Calculated properties

Formula, Space group, Method, Remark, Energy of formation [eV per atom], expt.
hexagonal Pd2Ge, -, WC, doubtful: it includes the strain energy of another functional's geometry, -0.57, -
Zr4Mn, "I4/m, No. 87", vdW-DF-C09, doubtful: it includes the strain energy of another functional's geometry, -0.02, -
Mg3ZnIn, "C2/m, No. 12", SCAN+rVV10, doubtful: it includes the strain energy of another functional's geometry, -0.13, -
vanadium monoselenide, "Pnma, No. 62", PET-OMat-S (machine-learned potential), -, -0.54, -
Cs2MgSn, "Cmcm, No. 63", vdW-DF, -, -0.37, -
ordered GaAlTe1.5Se1.5, "P1, No. 1", DFT-HSE06, -, -0.64, -
ordered Al0.5Ga1.5GeO5, "Cm, No. 8", MACE-MPA-0+D3(BJ) (machine-learned potential), -, -2.15, -
Ti3CAs, "Cmcm, No. 63", PET-MAD-S 1.6 (machine-learned potential), -, -1.04, -
Mg3Pt7, "C2/m, No. 12", r²SCAN+D3(BJ), -, -0.68, -
AgNCO, R-3, MACE-MPA-0 (machine-learned potential), doubtful: it relaxed to a cell whose proportions differ from the given one's by over 8%, 0.20, -
Cs2TlMnCl6, "Fm-3m, No. 225", DFT-r2SCAN, -, -1.76, -
SrPbScBiO6, "R3, No. 146", DFT (LDA), doubtful: it includes the strain energy of another functional's geometry, -2.33, -
Ag2CdP2S6, "C2/c, No. 15", DFT (LDA), doubtful: it includes the strain energy of another functional's geometry, -0.35, -
Lu3ScGe4, "Cm, No. 8", DFT-PBEsol, -, -0.87, -
Y2AlIr3, "R-3m, No. 166", DFT-r2SCAN, -, -1.01, -
Ta2NbSi2, "P4/mbm, No. 127", DFT (LDA), doubtful: it includes the strain energy of another functional's geometry, -0.61, -
Ca6Zn5Sn, "Immm, No. 71", rVV10, doubtful: it includes the strain energy of another functional's geometry, -0.37, -
ZnCd3Hg2O6, "Cm, No. 8", MACE-MPA-0 (machine-learned potential), -, -0.95, -
Cs2MoOCl5, "I4mm, No. 107", DFT-PBEsol, -, -1.68, -
ScTi4Rh5, P4/mmm, DFT (LDA), doubtful: it includes the strain energy of another functional's geometry, -0.81, -
WAlO4, "P-3m1, No. 164", DFT (LDA), doubtful: it includes the strain energy of another functional's geometry, -2.37, -
Rb2Li4Ac2BiSb3, "Cm, No. 8", SevenNet-l3i5 (machine-learned potential), -, -0.69, -
In2AlGaNAs3, "Aem2, No. 39", DFT-PBEsol, -, -0.22, -
Ti3Ir3Si2Ge, "P-6, No. 174", PET-MAD-S 1.6 (machine-learned potential), -, -0.99, -
tetragonal strontium titanate, -, DFT-HSE06, -, -3.32, "SrTiO3 (perovskite, Pm-3m): formation enthalpy = -397 kcal/mol (298 K)"
Cu2Ge3O8, "C2/m, No. 12", r²SCAN+D3(BJ)-ATM, not the ground state, -1.44, -
CuIn5, I4/mcm, PET-OMat-S (machine-learned potential), -, 0.04, -
BaNi3P2, "C2/m, No. 12", WC, doubtful: it includes the strain energy of another functional's geometry, -0.74, -
SrPdIn, "P-62m, No. 189", DFT (LDA), doubtful: it includes the strain energy of another functional's geometry, -0.64, -
Sc4PSeS2, "Imma, No. 74", PET-MAD-S 1.6 (machine-learned potential), -, -1.96, -
ordered Al0.25Ga0.75PS3Se, "P1, No. 1", DFT-r2SCAN, -, -0.53, -
In7N2PAs4, Imm2, DFT (LDA), doubtful: it includes the strain energy of another functional's geometry, -0.11, -